First-principles data

| Compound | Symmetry | Method | Remark | Mixing energy relative to Cu2AgSn and Au2AgSn in the Fm-3m structure [meV/atom] |
|---|---|---|---|---|
| Sn4Ag4AuCu7 | No. 215 | optB88-vdW | doubtful: it includes the strain energy of another functional's geometry | 9.266 |